* α-cristobalite SiO$_{2}$(101) surface with 4.9 NH$_{2}$ groups per nm², reaction Mo(CO)6 → Mo(CO)5* + CO, 1.63 nm² cell: HSE06-D3(BJ)//r2SCAN+rVV10 (remark: r2SCAN+rVV10 missed its lab check on barriers; the slab has a lower form; the surface is metastable, as it has a lower form) activation barrier from the adsorbed state 1.13 eV, transition-state energy relative to the separated reactants 0.56 eV
* bare Ru(0001) slab, H2 adsorbed on a full inhibitor layer of 1-hexyne (bound by BuCCH → C6H9* + ½ H2; 6.3 per nm²), 1.57 nm² cell: r2SCAN+rVV10 (remark: this method missed its lab check on layers' densities and losses) molecular E$_{ads}$, negative for exothermic adsorption -0.04 eV
* amorphous MoO$_{3}$ slab with a surface OH density of 4.1 per nm², modeling the native oxide on molybdenum, MoCl5 adsorbed on a full inhibitor layer of (dimethylamino)trimethylsilane (bound by SiMe3(NMe2) + H* → SiC3H9* + C2H7N; 2.7 per nm²), less one molecule per cell,, 1.46 nm² cell: transition-state theory on rev-vdW-DF2//r2SCAN+rVV10 (remark: not checked against measurements; one patch of a glass that a learned potential made; with estimated vibrations) Arrhenius activation energy for molecular desorption (400 °C) 0.88 eV, log10 of the first-order rate constant for molecular desorption in s⁻¹ at 250 °C 8.8, log10 of the first-order rate constant for molecular desorption in s⁻¹ at 400 °C 10.8, log10 of the first-order rate constant for molecular desorption in s⁻¹ at 550 °C 12.0
* bare Co(0001) slab, reaction C5H14NSi* → CH3* + C4H11NSi* at a full inhibitor layer of (dimethylamino)trimethylsilane (bound by SiMe3(NMe2) → SiC5H14N* + ½ H2; 2.0 per nm²), 1.47 nm² cell: RPBE//r2SCAN+rVV10 (remark: r2SCAN+rVV10 missed its lab check on layers' densities and losses) kinetic barrier 1.35 eV
* amorphous HfO$_{2}$ film surface with an areal OH density of 6.7/nm², reaction OctSH → C8H17S* + H* (by S-H scission; OctSH = 1-octanethiol), 2.39 nm² cell, gas at 10 Pa: transition-state theory on optB88-vdW//r2SCAN+rVV10 (remark: r2SCAN+rVV10 missed its lab check on sticking probabilities; one patch of a glass that a learned potential made; the product can fall back, so it assumes a further step that takes 1 s; the product is barely a minimum; with estimated vibrations) log10 of the site-normalised net rate (s⁻¹) at 150 °C, parallel reactions not considered -5.3, log10 of the site-normalised net rate (s⁻¹) at 250 °C, parallel reactions not considered -4.8, log10 of the site-normalised net rate (s⁻¹) at 350 °C, parallel reactions not considered -6.5, log10 of the site-normalised net rate (s⁻¹) at 450 °C, parallel reactions not considered -7.8
* bare Mo(110) slab, reaction AlCl3 → AlCl* + Cl* + Cl* at a full inhibitor layer of (dimethylamino)trimethylsilane (bound by SiMe3(NMe2) → SiC5H14N* + ½ H2; 2.0 per nm²), 1.54 nm² cell: optB88-vdW//r2SCAN+rVV10 (remark: not checked against measurements; a higher saddle may lie on the way; the inhibitors move aside, over an unknown barrier) transition-state energy relative to the separated reactants -1.96 eV, activation barrier from the adsorbed state 0.04 eV
* bare W(110) slab, reaction Hf(NMe2)4 → Hf(NMe2)3* + NMe2* (Hf(NMe2)4 = tetrakis(dimethylamido)hafnium) at a full inhibitor layer of butyltrihydroxysilane (bound by Si(nBu)(OH)3 → SiC4H11O3* + ½ H2; 5.4 per nm²), 1.48 nm² cell, gas at 10 Pa: transition-state theory on rev-vdW-DF2//r2SCAN+rVV10 (remark: not checked against measurements; a surface atom is drawn up, over an unknown barrier; from a constrained structure, not a true saddle; its electronic state is in doubt; with estimated vibrations) decadic logarithm of the rate coefficient in s⁻¹ for reaction out of the adsorbed state at 250 °C -118.7
* bare cubic TaN(100), distorted, trimethoxy(propyl)silane adsorbed, 1.54 nm² cell, gas at 10 Pa: transition-state theory on r2SCAN+rVV10 (remark: not checked against measurements; a structure isn't fully relaxed; the ideal slab's distortion is peculiar to this cell) log10 θ$_{mol}$,eq (fractional, non-reactive) at 250 °C 0.0